First-principles data

Task: estimate the PBEsol result for Fe_Pt in Pt in Fm3̄m (remark: this method missed its lab check).
Answer: relaxation volume -2.6 Å³, slope of the formation energy with tensile biaxial strain in the (111) plane 37 meV/% and slope of the formation energy with tensile strain under uniaxial stress along [100] 8 meV/%

Task: estimate the one-shot HSE06 on r2SCAN+rVV10 orbitals and geometries result for an unsupported 12-cation-layer (101) slab cleaved from ferroelectric o-Hf₀.₅Zr₀.₅O₂ (Pca21) (polar axis along c, alternating Hf and Zr planes, clean surfaces) (remark: not checked against measurements; it may have no barrier to the lower form; only metastable; the k-mesh can miss a band edge).
Answer: ionisation energy (polarization's positive face) 4.13 eV, ionisation energy (polarization's negative face) 7.48 eV, electron affinity (polarization's positive face) 1.45 eV, electron affinity (polarization's negative face) 4.80 eV and calculated band gap (counting any surface states) 2.68 eV

Q: What does LAK with a full core hole on r2SCAN geometries give for an O atom (neighbours In at 2.05 Å (which has 6 O), In at 2.11 Å (6 O), In at 2.15 Å (6 O)) in a-InGaZnO (In:Ga:Zn = 4:1:1) (quenched sample no. 4, free of defects, convolved with a 1 eV broadening function, energies calibrated on the observed peak of ZnO) (remark: such values missed their lab check; a learned potential made the glass)?
A: The onset of the O K-edge absorption (where the cross-section reaches 0.25 Mb) is 530.92 eV, the centroid of the O K-edge absorption (over 528 to 548 eV) is 538.16 eV, the peak energy of the O K-edge absorption (1st of 4 peaks) is 532.8 eV, the peak energy of the O K-edge absorption (2nd of 4 peaks) is 536.6 eV, the peak energy of the O K-edge absorption (3rd of 4 peaks) is 539.5 eV and the peak energy of the O K-edge absorption (4th of 4 peaks) is 542.7 eV.

Task: estimate the B3LYP-D4/C-PCM with 12 explicit outer waters result for aqueous [InF3(OH)(H2O)2]⁻ (octahedral, singlet).
Answer: mean bond length from In to F 2.140 Å, mean bond length from In to hydroxide 2.095 Å, mean bond length from In to water 2.221 Å, number of hydrogen bonds donated to the outer waters 5 and number of hydrogen bonds accepted from the outer waters 7

Task: estimate the RPBE//r2SCAN+rVV10 result for the reaction O-SiMe3* + N2O → O-SiMe2(OMe)* + N2 (oxidant's insertion; following O-H* + SiMe3(NMe2) → O-SiMe3* + HNMe2; the grafted Si is bonded to one O of the surface) on α-cristobalite SiO2(101) with 4.9 single silanols per nm² (1.63 nm² cell) (remark: not checked against measurements).
Answer: adsorption energy before reaction (negative if bound) 0.16 eV, reaction energy (from the separated reactants to the separated products) -2.67 eV, reaction energy (from the separated reactants to the separated products, at the best site found) -2.64 eV, reaction energy (from the separated reactants to the adsorbed products, before desorption) -2.57 eV and desorption energy of the gaseous product -0.10 eV

Q: What does scalar-relativistic Hartree-Fock give for an isolated pair of neutral Na and Te atoms (lowest electronic state found, classical scattering by the repulsive part of the potential, by centre-of-mass energy) (remark: not checked against measurements)?
A: The momentum-transfer cross section (at 100 eV) is 3.69 Å², the momentum-transfer cross section (at 300 eV) is 2.23 Å² and the momentum-transfer cross section (at 1000 eV) is 1.10 Å².

Task: estimate the HSE06 result for monoclinic HfO₂, space group P21/c, doped with calcium (3.12% of cation sites) and containing 1.56% compensating oxygen vacancies (no applied stress, one SQS realization with cell contents Hf₃₁CaO₆₃) (remark: not checked against measurements).
Answer: calculated band gap (counting any defect levels) 5.48 eV

Q: What does rev-vdW-DF2 give for the chlorine adatom layer on (110)-oriented tetragonal-phase MoSi₂ with Mo/Si surface termination (cell cross-section 1.25 nm^2) (remark: not checked against measurements; at best metastable in rev-vdW-DF2)?
A: The mean formation energy per adsorbate (12.8 per nm², against Cl2(g)) is -1.30 eV.

Task: estimate the r2SCAN+rVV10 on rescaled r2SCAN geometries result for F trapped at a vacancy of Ti in TiAlN2 in I41/amd (remark: not checked against measurements; the lone vacancy reconstructs, with one Al atom moved from its own site to a site of Ti).
Answer: log10 of the vacancies per host atom needed to trap half of the F (100 °C) -21.4, log10 of the vacancies per host atom needed to trap half of the F (400 °C) -11.9 and log10 of the vacancies per host atom needed to trap half of the F (800 °C) -7.5

Q: What does r2SCAN with a full core hole give for an O atom (neighbours Zn at 1.84 Å (which has 4 O), Ga at 1.88 Å (5 O), In at 2.14 Å (6 O); 2.32 Å from the defect) at an O vacancy (charge 0; the missing O was bonded to 1 In, 1 Ga and 2 Zn; nearest metals Ga at 1.6 Å, Zn at 1.9 Å, Zn at 2.5 Å, In at 2.5 Å and Ga at 3.5 Å) in amorphous InGaZnO4 (cooled at 3 K/ps) (1 eV broadening, energy scale calibrated to ZnO's measured peak) (remark: such values missed their lab check; a learned potential made the glass)?
A: The onset of the O K-edge absorption (where the cross-section reaches 0.25 Mb) is 531.58 eV, the centroid of the O K-edge absorption (over 528 to 548 eV) is 539.02 eV, the peak energy of the O K-edge absorption (1st of 4 peaks) is 534.4 eV, the peak energy of the O K-edge absorption (2nd of 4 peaks) is 538.0 eV, the peak energy of the O K-edge absorption (3rd of 4 peaks) is 540.9 eV and the peak energy of the O K-edge absorption (4th of 4 peaks) is 546.5 eV.

Task: estimate the LDA + Landauer transport result for the hcp Ru(0001) / melt-quenched Ti₂ON (thickness ≈ 10 Å) / hcp Ru(0001) trilayer (best of 3 small samples by total energy, bottom/middle/top order, close-packed rows ∥ close-packed rows) (remark: the same calculation in r2SCAN missed its lab check on sharp joins of pure metals; a learned potential made the glass; the film is partly ordered; its magnetic state is unsure).
Answer: specific resistance 5.44 fΩ m², mean electron reflection probability 90.2 % and Landauer conductance per area 0.1657 ×10¹⁵ S/m²

Task: estimate the PBE0-D3(BJ)//ωB97X-D3(BJ) result for Zr(OH)₂⁺ formation from gas-phase ZrF(OH)₂ (e⁻ + ZrF(OH)₂ → Zr(OH)₂⁺ + F + 2e⁻) (remark: not checked against measurements).
Answer: thermochemical threshold energy at 0 K 12.93 eV